When Cs6OBrCl3 in R-3c is calculated with DFT (r2SCAN), the energy of mixing ΔE_mix (reference states: Cs6OCl4 and Cs6OBr4, both in space group R-3c) is 5.449 meV/atom.